Formula; Space group; System; Functional; Remark; Result
YScN2; C2/m; +1% biaxial strain in the (001) plane; DFT-PBEsol; -; "elastic strain energy 3.068 meV atom⁻¹; average in-plane normal stress (+ tensile, − compressive) 3.946 GPa"
ordered W0.875Mo0.125; #115; +2% [110] uniaxial strain, lateral dimensions fixed; PET-MAD-S 1.6 (machine-learned potential); -; "elastic strain energy 7.314 meV atom⁻¹; stress along the uniaxial loading direction (positive for tension) 7.134 GPa"
MgZnSSe; P3m1; +3% biaxial strain in the (0001) plane; PET-OMAD-S (machine-learned potential); -; "elastic strain energy 12.09 meV atom⁻¹; average in-plane normal stress (+ tensile, − compressive) 2.725 GPa"
HfTiN2; C2; +1.2% biaxial strain in the (001) plane; PET-MAD-S 1.6 (machine-learned potential); -; "elastic strain energy 3.681 meV atom⁻¹; average in-plane normal stress (+ tensile, − compressive) 4.588 GPa"
O8ScTa2Y; #3; uniaxial strain ε = +2% along [010]; DFT-PBE; -; "elastic strain energy 1.740 meV atom⁻¹; stress along the uniaxial loading direction (positive for tension) 2.293 GPa"
IrNiSi2; Pmn21; +3% biaxial strain in the (001) plane; PET-OMAD-S (machine-learned potential); -; "elastic strain energy 21.01 meV atom⁻¹; average in-plane normal stress (+ tensile, − compressive) 8.031 GPa"
Ni4PtZn5; #12; +3% [100] uniaxial strain, lateral dimensions fixed; DFT-PBE; doubtful: it includes the strain energy of another functional's geometry; elastic strain energy -9.256 meV atom⁻¹
Mg2PbS5Sn2; #139; biaxial ε∥ = -1%, (001) plane; PET-OMat-S (machine-learned potential); -; "elastic strain energy 1.947 meV atom⁻¹; average in-plane normal stress (+ tensile, − compressive) -1.387 GPa"
GeHfNiSi; #31; biaxial ε∥ = -1.2%, (010) plane; SevenNet-0 (machine-learned potential); doubtful: it relaxed to a cell whose proportions differ from the given one's by over 8%; "elastic strain energy 2.072 meV atom⁻¹; average in-plane normal stress (+ tensile, − compressive) -1.705 GPa"
ordered Mg0.5Cd0.5S0.5Se0.5; #156; biaxial ε∥ = -0.8%, (10-10) plane; DFT-r2SCAN; -; "elastic strain energy 0.753 meV atom⁻¹; average in-plane normal stress (+ tensile, − compressive) -0.601 GPa"
Rb2TeCl3Br3; R3m; +1.5% uniaxial strain along [11-20]; DFT-PBEsol; -; "elastic strain energy 0.284 meV atom⁻¹; stress along the uniaxial loading direction (positive for tension) 0.223 GPa"
C2MoSi; #156; +1.5% biaxial (0001) strain at constant perpendicular cell length; PET-OMat-S (machine-learned potential); -; "elastic strain energy 6.964 meV atom⁻¹; average in-plane normal stress (+ tensile, − compressive) 6.163 GPa"
Sr2Cu3O5; Immm; -3% biaxial strain in the (100) plane; PET-OMAD-S (machine-learned potential); -; "elastic strain energy 22.94 meV atom⁻¹; average in-plane normal stress (+ tensile, − compressive) -10.53 GPa"
SnSi4C5; P3m1; +0.5% biaxial strain in the (11-20) plane; MACE-MPA-0+D3(BJ) (machine-learned potential); -; "elastic strain energy 0.792 meV atom⁻¹; average in-plane normal stress (+ tensile, − compressive) 2.203 GPa"
Bi2Te; #164; biaxial ε∥ = +1.5%, (0001) plane; GFN1-xTB (tight binding); -; "elastic strain energy 2.343 meV atom⁻¹; average in-plane normal stress (+ tensile, − compressive) 0.671 GPa"
NaMgSb; P4/nmm; -3.6% biaxial strain in the (001) plane; MS2; -; "elastic strain energy 17.93 meV atom⁻¹; average in-plane normal stress (+ tensile, − compressive) -2.780 GPa"